First-principles data

AsSeF (space group P63mc) by PBEsol → bulk elastic modulus 28 GPa
PdV3N (space group Pm-3m, cubic) by BEEF-vdW → bulk elastic modulus 223 GPa
AuLaOS (space group Cmme, orthorhombic) by SevenNet-0 (machine-learned potential) → bulk elastic modulus 73 GPa
CsAgC2 (space group P42/mmc) by PBEsol → bulk elastic modulus 25 GPa
AgPt2Mg6 (space group P-3m1, trigonal) by MACE-MPA-0 (machine-learned potential) → bulk elastic modulus 70 GPa
WTa8 (space group I4/mmm, tetragonal) by EAM (force field) → bulk elastic modulus 202 GPa
Mo3Ti4 (space group R-3m, rhombohedral) by SevenNet-0 (machine-learned potential) → bulk elastic modulus 174 GPa
GaPtHfLi (space group F-43m, cubic) by PBEsol → bulk elastic modulus 150 GPa